At the r²SCAN+rVV10 level, a C atom (bonded to 3 H and C) of intact adsorbed EtSH on OH-terminated m-HfO2(001) (7.6 bridging OH nm⁻²) (coverage 0.95 per nm²) shows a bonded C–H distance of 1.09 Å, a d(C–C) of 1.52 Å and a vertical position with respect to the top non-H surface atom prior to adsorption of 2.5 Å.
At the r²SCAN+rVV10 level, a C atom (bonded to 2 H, C and Ga; one of 3 alike) of intact adsorbed GaEt3 on Si(100)-(2×1) with one NH2 and one H coadsorbed on each dimer in a non-alternating arrangement along the row (coverage 0.85 per nm²) shows a bonded C–H distance of 1.10 Å, a d(C–C) of 1.53 Å, a bonded C–Ga distance of 2.00 Å and a vertical position with respect to the top non-H surface atom prior to adsorption of 1.7 Å.
At the r²SCAN+rVV10 level, a surface C atom (bonded to 3 H, and to Cl of the adsorbate; 0.4 Å above the adsorbate-free surface's top heavy atom) beside reacted BCl3 (split into BCl2 (on O) and CH3Cl (with CH3 from the slab, with no bond to the surface)) on (101) surface of α-cristobalite SiO2 with OCH3 at a coverage of 4.9 nm⁻² (coverage 0.61 per nm²) (remark: other products may be lower) shows a bonded C–H distance of 1.09 Å and a carbon–chlorine bond distance to the adsorbate of 1.79 Å.
At the r²SCAN+rVV10 level, a C atom (bonded to 3 H and N; one of 2 alike) of intact adsorbed HNMe2 on hydroxylated anatase TiO2(001), with 4.7 terminal OH per nm² (coverage 0.78 per nm²) (remark: the real surface's full reconstruction is left out; at best metastable, as a reacted form is lower) shows a bonded C–H distance of 1.09 Å, a bonded C–N distance of 1.47 Å and a vertical position with respect to the top non-H surface atom prior to adsorption of 1.3 Å.